## a bilayer of GaSe-type GaInS2 (S-In-Ga-S from the bottom) on HfSe2 in AbC BaaB stacking, sites lettered from the bottom, anions in capitals, strained to a common lattice
r2SCAN+rVV10 results
remark: not checked against measurements
energy relative to AbC AccA stacking: 11.90 meV per unit cell
interlayer separation measured between the facing planes of atoms: 3.171 Å
potential step (top vacuum minus bottom vacuum): 324.7 mV
frequency of the shearing vibration between rigid layers: 11.5 cm⁻¹
layer-breathing phonon frequency with the layers treated as rigid: 26.4 cm⁻¹
2D electron density lost by the bottom layer to the top layer: 1.75 ×10¹² cm⁻²